Calculated properties

DFT-r2SCAN run on V5O12 (I-4) finished: volume per atom = 11 Å3/atom
DFT-r2SCAN run on hexagonal MnNiGa (P63/mmc) finished: spin-spiral stabilization energy relative to the most stable collinear configuration = 0.0 meV per magnetic atom, twist rate of the spin spiral = 0 ° per nm, spin-spiral turn angle between the closest neighbors that turn, measured from collinear alignment = 0.00 °, share of the cost of twisting the spins removed by exchange frustration = 35 %
DFT-r2SCAN run on Mn4Pt2Cu2N (P4/mmm) finished: shear modulus G = 76 GPa, E = 195 GPa
DFT-r2SCAN run on Fe2Ga2Ge3 (P-4m2) finished: ρ = 6.23 g/cm3, decomposition energy ΔE_d (compound minus competing phases) = 70 meV/atom, E_coh = 3.80 eV atom⁻¹, electronic DOS g(E_F) = 0.31 per eV per atom
DFT-r2SCAN run on MnFe4N5 (I4/m) finished: volume per atom = 9 Å3/atom
DFT-r2SCAN run on K5TbCu8F32(112) surface (P422) (remark: perhaps lowered by a distortion) finished: E_surf = 0.6 J m-2
r2SCAN+U run on Nd2CoMnO6 (P21/c) (remark: 4f moments left out) finished: maximum local magnetic moment = 2.76 Bohr magnetons, volume magnetization μ_0M = 0.60 T, E(lowest non-FM order) − E(FM) = 22 meV per magnetic atom
r2SCAN+rVV10 run on AuIrO4 (R-3m) finished: ρ = 9.75 g/cm3, decomposition energy ΔE_d (compound minus competing phases) = 72 meV/atom, E_coh = 4.30 eV atom⁻¹, electronic DOS g(E_F) = 0.31 per eV per atom
the RPA on the spins' coupling (on r2SCAN+U's orbitals) run on Tc(NH3)2O(OH)2 (C2) finished: RPA energy gain of ferromagnetic over antiparallel alignment = -482 meV per magnetic atom, RPA superexchange coupling across one anion = -241.1 meV
DFT-r2SCAN run on PdTiO4 (P2_1/c), no spin finished: volume per atom = 11 Å3/atom
r2SCAN+DMFT at 600 K with a fixed double counting, paramagnetic run on Mn3AlC (Pm-3m), double counting: fixed, bands: r2scan, kelvin: 600 finished: band gap of the paramagnetic state from DMFT = 0.0 eV, largest long-lived local moment along one axis in paramagnetic DMFT = 1.00 Bohr magnetons, maximum instantaneous local moment along a single axis (DMFT) = 2.10 Bohr magnetons
DFT-r2SCAN run on TlCuFe2Se2S2 (I-4m2) finished: maximum local magnetic moment = 3.37 Bohr magnetons, volume magnetization μ_0M = 0.00 T, E(lowest non-FM order) − E(FM) = -390.9 meV per magnetic atom